Computed values

crystal  case  functional  remark  result
Ta2O5 with an amorphous structure  reaction Ta-O + NH3 → Ta-NH2 + H-O of one molecule with one Ta-O bond, at the saddle point for breaking a typical 2.02 Å bond between the Ta under attack (6 O neighbors) and the leaving O (2 Ta neighbors, bond angle 167°)  r2SCAN+rVV10  a learned potential made the glass; other bonds change too; the attacked bond doesn't fully break; a higher saddle may lie on the way  partial charge of the attacked tantalum from Bader analysis 2.95 e; Bader charge q(O) of the leaving atom -1.27 e; partial charge (Bader) on the molecule's N -1.35 e; Bader charge of the transferred hydrogen 0.65 e
bare Cu(111)  band of the antisymmetric C-H stretch of CH2 bonded to C and S (mixed with the antisymmetric C-H stretch of CH3 bonded to C; one mode per cell) at the reacting site after the step EtSH → SEt* + H* (EtSH dissociates at a bond to H), 0.9 nm² cell  GGA-PBEsol  such values missed their lab check in r2SCAN+rVV10; the product may have lower forms  harm. freq. 3006 1/cm